Simulation summary

Formula & Symmetry & System & Theory & Remark & Result \\
\hline
hexagonal boron nitride & - & (Mg$_\text{B}$ + H$_\text{i}$) complex & DFT (r2SCAN) & - & E$_b$ (energy released on pairing) for (Mg$_\text{B}$-H$_\text{i}$)$^{•}$ formed from Mg$_\text{B}^{×}$ + H$_\text{i}^{•}$ 2.36 eV; E$_b$ (energy released on pairing) for (Mg$_\text{B}$-H$_\text{i}$)$^{×}$ formed from Mg$_\text{B}$′ + H$_\text{i}^{•}$ 3.47 eV; E$_b$ (energy released on pairing) for (Mg$_\text{B}$-H$_\text{i}$)′′ formed from Mg$_\text{B}$′ + H$_\text{i}$′ -0.29 eV \\
monoclinic HfO2 & P21/c & Sr on Hf's site next to Ti on Hf's site & hybrid DFT (HSE06) & - & E$_b$ (energy released on pairing) for (Sr$_\text{Hf}$-Ti$_\text{Hf}$)′′ formed from Sr$_\text{Hf}$′′ + Ti$_\text{Hf}^{×}$ 0.49 eV; E$_b$ (energy released on pairing) for (Sr$_\text{Hf}$-Ti$_\text{Hf}$)′′′ formed from Sr$_\text{Hf}$′′ + Ti$_\text{Hf}$′ -0.20 eV \\
cubic diamond (carbon) & - & (Ge$_\text{C}$ + Sn$_\text{C}$) complex & hybrid DFT (HSE06) & Ge_C–Sn_C(+2) may not be converged & E$_b$ (energy released on pairing) for (Ge$_\text{C}$-Sn$_\text{C}$)$^{••}$ formed from Ge$_\text{C}^{×}$ + Sn$_\text{C}^{×}$ + 2 h⁺ -1.77 eV \\
zinc telluride (ZnTe) & - & (Al$_\text{Zn}$ + N$_\text{Te}$) complex & DFT (r2SCAN) & - & E$_b$ (energy released on pairing) for (Al$_\text{Zn}$-N$_\text{Te}$)$^{×}$ formed from Al$_\text{Zn}^{•}$ + N$_\text{Te}$′ 0.87 eV \\
diamond cubic Si & Fd-3m & Bi on Si's site next to a vacancy of Si & DFT (r2SCAN) & - & E$_b$ (energy released on pairing) for (Bi$_\text{Si}$-V$_\text{Si}$)$^{•}$ formed from Bi$_\text{Si}^{•}$ + V$_\text{Si}^{×}$ 1.55 eV; E$_b$ (energy released on pairing) for (Bi$_\text{Si}$-V$_\text{Si}$)$^{×}$ formed from Bi$_\text{Si}^{•}$ + V$_\text{Si}$′ 1.97 eV \\
monoclinic zirconium(IV) oxide & - & (C$_\text{O}$ + Ge$_\text{Zr}$) complex & DFT (r2SCAN) & the host may rearrange around C_O–Ge_Zr(+6); C_O–Ge_Zr(+6) may not be converged; C_O(+6) may not be converged & E$_b$ (energy released on pairing) for (C$_\text{O}$-Ge$_\text{Zr}$)$^{••••••}$ formed from C$_\text{O}^{••••••}$ + Ge$_\text{Zr}^{×}$ 0.86 eV \\
α-quartz silicon(IV) oxide & - & (B$_\text{Si}$ + V$_\text{O}$) complex & hybrid DFT (HSE06) & - & E$_b$ (energy released on pairing) for E$_F$ at the VBM 2.64 eV; E$_b$ (energy released on pairing) for E$_F$ at midgap 1.92 eV; E$_b$ (energy released on pairing) for E$_F$ at the CBM -0.19 eV; E$_b$ (energy released on pairing) for neutral pair from neutral constituents 3.18 eV \\
molybdenite (moly disulfide) & P6$_3$/mmc & (Cl$_\text{S}$ + V$_\text{S}$) complex & DFT (r2SCAN) & Cl_S–v_S(+1) has its parts in two layers & E$_b$ (energy released on pairing) for (Cl$_\text{S}$-V$_\text{S}$)$^{•}$ formed from Cl$_\text{S}^{•}$ + V$_\text{S}^{×}$ 0.02 eV \\